Computed values

cubic CsPbBr3 [Pm-3m], +2% biaxial strain in the (111) plane / DFT-PBE / energy relative to the unstrained cell 2.064 meV/atom / mean in-plane stress, positive in tension 0.393 GPa